Simulation summary

Calculations on As2La6Sb3Te [C2/m] with r²SCAN+rVV10 yield a single-crystal elastic constant C44 of 64.5 GPa, a single-crystal elastic constant C55 of 30.0 GPa, a single-crystal elastic constant C66 of 26.5 GPa, a single-crystal elastic constant C15 of 17.7 GPa, a single-crystal elastic constant C25 of -9.4 GPa and a single-crystal elastic constant C35 of -7.7 GPa. With DFT-r2SCAN, we obtain for HfZrPd2Sn2 [Pm] a r2SCAN gap without SOC of 0.52 eV. With DFT-r2SCAN, we obtain for CrB-type PtTh a R(450 nm) of 37 %, a R(550 nm) of 50 %, a R(633 nm) of 55 % and a R(650 nm) of 56 %. Calculations on ordered LaZn2Ge0.5Si1.5 [P-4m2] with DFT-r2SCAN yield a Drude plasma frequency of 4.59 eV, a r.m.s. Fermi speed of 7.74 ×10⁵ m/s, a ρ0λ product of 20.0 ×10⁻¹⁶ Ω m², a minimum plasma frequency of 1.82 eV, a largest intraband plasma frequency of 5.47 eV and a ρλ product along the best axis of 14.4 ×10⁻¹⁶ Ω m². With DFT-r2SCAN, we obtain for C2LuO6Tl [C2/c] a mean atomic volume of 14.0 A^3/atom. Calculations on GePd5Ti6 [Cmmm] with DFT-r2SCAN yield a Ti 3d projected DOS at the Fermi level (states/eV per Ti atom) of 1.05, a Pd 4d projected DOS at the Fermi level (states/eV per Pd atom) of 0.24, a Ge 4s projected DOS at the Fermi level (states/eV per Ge atom) of 0.027 and a Ge 4p projected DOS at the Fermi level (states/eV per Ge atom) of 0.19. With r²SCAN+rVV10, we obtain for Ca3Cl10Fr4 [I4/mmm] a nearest-neighbour bond length d(Ca–Cl) of 2.69 Å and a nearest-neighbour bond length d(Fr–Cl) of 3.49 Å. Calculations on Hf3Mn2Pt [P4/mmm] with DFT-r2SCAN yield a small-sphere absorption in water over the 400–700 nm range of 10 μm²/μm³ and a small-sphere absorption in water over the 700–1350 nm range of 3.6 μm²/μm³.